First-principles data

cubic Sr2Ge (Fm-3m) / r2SCAN / energy above the convex hull 7 meV per atom / cohesive energy Ec 3.13 eV/atom / ρ 3.68 g/cm3
tetragonal Ga2Te3 (I41md) / HSE06 / theoretical minimum direct band gap 1.85 eV / theoretical energy gap including spin-orbit interaction 1.40 eV / theoretical min. direct gap (incl. SOC) 1.58 eV; vs observed: Ga2Te3 (sphalerite, F-43m): band gap = 1.35 eV (298 K)
orthorhombic InZr2Y (Cmcm) / r2SCAN / width of the hyperbolic region 0.00 eV / mean imaginary part of the interband dielectric function from 800 to 2500 nm 40
monoclinic AgCu2Sc8 (C2/m) / r2SCAN / average volume per atom 21.2 Å3/atom
Mg2RhAl3 (P63/mmc) / r2SCAN / average volume per atom 16.7 Å3/atom
CsUV3O11 (P21/c) / r²SCAN+SOC / spin splitting of the valence band 0.00 meV / valence-band linear Rashba/Dresselhaus spin-splitting coefficient 0.00 eV Å / spin-orbit-induced spin splitting in the conduction band 0.00 meV / conduction-band spin-splitting coefficient α 0.00 eV Å
monoclinic ZrScY2N4 (P2/m) / r2SCAN / partial DOS of Y 4d states at EF per eV and Y atom 0.21 / partial DOS of Sc 3d states at EF per eV and Sc atom 0.19 / partial DOS of Zr 4d states at EF per eV and Zr atom 0.32 / partial DOS of N 2p states at EF per eV and N atom 0.053
Sc4Nb2C3Bi3 (C2/c) / r2SCAN / Bi 6s-band center vs. EF (occupied states) -11.66 eV / per-atom electron population of the occupied Bi(6p) states 3.5 / Bi 6p-band center vs. EF (occupied states) -3.52 eV
triclinic C30H28CuN8O6S2 (P-1) / r²SCAN+rVV10 / per-atom electron population of the occupied Cu(3d) states 9.2 / centroid of the occupied Cu 3d PDOS (E_VBM = 0) -2.18 eV / per-atom electron population of the occupied C(2p) states 2.7 / centroid of the occupied C 2p PDOS (E_VBM = 0) -5.21 eV / per-atom electron population of the occupied O(2p) states 4.5 / centroid of the occupied O 2p PDOS (E_VBM = 0) -3.96 eV
cubic GaFe7N2 (Fm-3m) / r2SCAN / nearest-neighbour bond length d(Fe–N) 1.90 angstrom / shortest Fe–Fe distance 2.68 angstrom / nearest-neighbour bond length d(Fe–Ga) 2.68 angstrom
orthorhombic Fe14VSi (Cmmm) / r2SCAN / magnetization 2.08 T / spin polarisation at the Fermi level -37 %
orthorhombic YSeF (Cmcm) / r²SCAN shifted to the HSE06 gap / n(0) 2.17 / optical dielectric constant 4.71 / 589 nm refractive index 2.27 / Δn (long-wavelength limit) 0.427 / birefringence at 589 nm 0.529 / Abbe no. 15
cubic WV4Zr (F-43m) / r2SCAN / partial DOS of Zr 4d states at EF per eV and Zr atom 0.80 / partial DOS of V 3d states at EF per eV and V atom 1.45 / partial DOS of W 5d states at EF per eV and W atom 0.86
Y2Ir4CuGe3 (P-4m2) / r2SCAN / R at λ = 450 nm 51 % / R at λ = 550 nm 50 % / R at λ = 633 nm 59 % / R at λ = 650 nm 59 %
ZrGa2Al6 (C2/m) / r2SCAN / average volume per atom 16.9 Å3/atom
orthorhombic MgSc2N (Cmcm) / r2SCAN / L* 74 / a* (CIELAB colour) 4 / b* (CIELAB color) 3 / C* 5